Simulation summary

- free-standing (011) slab of antipolar orthorhombic (Pbca) ZrO2 with 3 cation layers, indices based on a 10.1 × 5.3 × 5.1 Å unit cell, bare surfaces: LDA on r2SCAN+rVV10 geometries (remark: not checked against measurements; the film left that phase as it relaxed, and what it became depends on the search) surface excess energy per unit area relative to the parent crystal, averaged over both sides 1.667 J m-2, energy measured from that of the bulk P21/c monoclinic structure 1304.5 meV per cation, abs. face-to-face vacuum-level offset 0.01 eV
- free-standing (011) slab of antipolar orthorhombic (Pbca) HfO2 with 3 cation layers, indices based on a 10.0 × 5.2 × 5.0 Å unit cell, bare surfaces: LDA on r2SCAN+rVV10 geometries (remark: not checked against measurements; the film left that phase as it relaxed, and what it became depends on the search) surface excess energy per unit area relative to the parent crystal, averaged over both sides 1.575 J m-2, energy measured from that of the bulk P21/c monoclinic structure 1214.9 meV per cation, abs. face-to-face vacuum-level offset 0.00 eV